{"formula": "HfO2", "sg": "No. 29", "case": "yttrium–fluorine defect pair (Y_Hf–F_O), charge -1, spin 1/2, on the O site with 3 Hf at a mean 2.10 Å, about C1 symmetry, nucleus: F with 2 Hf at 2.16 to 2.20 Å and 1 Y at 2.36 Å, part of the defect, 2.16 Å from the atom with the most spin", "xc": "r2SCAN on HSE06 geometries", "remark": "this charge is never the stable one; the electron may be partly the host's own", "integrated spin magnetization in the atom's Voronoi volume [electrons]": 0.007}